First-principles data

Task: estimate the HSE06+D3(BJ) result for SbAs3S2Se4 (Cm) (remark: doubtful: the cell and its end members may not have kept one structure).
Answer: ΔH_mix relative to Sb2SSe2 (R-3m) and As2SSe2 (R-3m) 9.584 meV atom⁻¹